DFT results

Calculations on Ba2CuTe3 (P-6) with GGA-PBE yield a DOS near EF (about ±0.2 eV) of 0.943 states/eV per atom.